First-principles data

CsCr6O12 in I4/m; r2SCAN+U; density: 4.88 g/cc; D(E_F): 0.123 per eV per atom
Rb2ThBr6 in P21/c; r2SCAN+rVV10; density: 4.37 g/cc; ΔE vs. competing phases: -42 meV/atom; energy of cohesion: 3.90 eV atom⁻¹